Computed values

With DFT-PBEsol, we obtain for a freestanding sheet of MoO2Br2 (in-plane ε_xx = ε_yy = -0.5%) an ionization energy of 6.93 eV. With DFT-PBEsol, we obtain for a freestanding sheet of NiCl2 an ionization energy of 6.33 eV.